DFT results

compound  system  functional  remark  harmonic frequency [cm^-1]
(101) surface of α-cristobalite SiO2 with 4.9 Q³ silanols/nm²  band of the antisymmetric Si-O stretch of O bonded to C and Si (mixed with the O-C stretch of CH3 bonded to O; one mode per cell) at the reacting site after the step O-H* + SiPh(OMe)3 → O-SiPh(OMe)2* + MeOH, simulation cell of 1.6 nm²  r²SCAN+rVV10  such values missed their lab check in r2SCAN+rVV10; the product may have lower forms  807